First-principles data

CoGa2O6Ti (#146) by r2SCAN+U -> vibrational free energy (50 K) 69 meV/atom, vibrational free energy (100 K) 68 meV/atom, vibrational free energy (200 K) 61 meV/atom, vibrational free energy (298 K) 47 meV/atom, vibrational free energy (600 K) -32 meV/atom, vibrational free energy (1000 K) -193 meV/atom
BaGa2Ge2O8 (#14) by r2SCAN meta-GGA -> vibrational free energy (50 K) 70 meV/atom, vibrational free energy (100 K) 68 meV/atom, vibrational free energy (200 K) 57 meV/atom, vibrational free energy (298 K) 38 meV/atom, vibrational free energy (600 K) -53 meV/atom, vibrational free energy (1000 K) -229 meV/atom